DFT results

LiMg₂Pt [#225], V_Pt⁰, 32-site supercell | r2SCAN+rVV10 | density of states within about 0.4 eV of the Fermi energy: 0.337 states/eV per atom
beta-diniobium nitride, V_N⁰ (site 2 of 2), 27-site supercell | DFT-PBEsol | density of states within about 0.4 eV of the Fermi energy: 0.510 states/eV per atom